Computed values

YbNi4Au [F-43m], neutral Ni vacancy, 24-atom cell | mBEEF (remark: doubtful; 4f moments left out) | net spin moment of the cell 8.232 μB
monoclinic ordered Mg0.25Cd0.25Zn0.5Te [Pm], neutral vacancy on the Zn sublattice (site 1 of 2), supercell size: 32 atoms | DFT (r2SCAN) (remark: doubtful: the moment doesn't fit the electron count, so bands are partly filled on this k-mesh) | net spin moment of the cell 1 μB | largest spin moment on one atom 0.134 μB
monoclinic Rb2YScSe4 [P2/m], Hf-for-Sc substitution, sublattice concentration 1/4 | DFT (r2SCAN) (remark: doubtful) | net spin moment of the cell 0.330 μB | largest spin moment on one atom 0.061 μB
tetragonal Sc5CoZn4 [P4/mmm], Hg-for-Zn substitution (8-fold site), sublattice concentration 1/16 | SOGGA (remark: doubtful) | net spin moment of the cell 1.542 μB